Within LDA, ordered Hg0.25Mg0.75Se0.5Te0.5 [R3m, rhombohedral] (remark: doubtful: it includes the strain energy of another functional's geometry) is found to have a formation energy of -0.81 eV/atom.